First-principles data

Task: estimate the DFT-r2SCAN result for Sc2IrCoGa4 [Amm2].
Answer: lattice constant a 6.593 Å, lattice constant b 4.086 Å, lattice constant c 9.544 Å, density 8.008 g/cm³ and mean distance to the nearest neighbour 2.518 Å